First-principles data

formula & symmetry & case & functional & cell spin magnetic moment [μ_B] & largest local spin magnetic moment μ_spin [μ_B] \\
\hline
rhombohedral indium chromium oxide (InCrO₃) & R3̄, no. 148 & neutral H interstitial defect, 40-atom simulation cell & SCAN+rVV10 & 24.93 & 3.517 \\
monoclinic indium aluminum arsenide (InAl₅As₆) & C2, no. 5 & neutral As self-interstitial, 48-atom simulation cell & TM & 1 & 0.157 \\
monoclinic RbVP₂S₇ & C2, no. 5 & neutral vanadium self-interstitial, 33-atom simulation cell & TM & 5 & 1.751 \\
trigonal SrGeV₂O₈ & P3̄, no. 147 & neutral vanadium monovacancy, 36-atom simulation cell & r2SCAN meta-GGA & 1 & 0.498 \\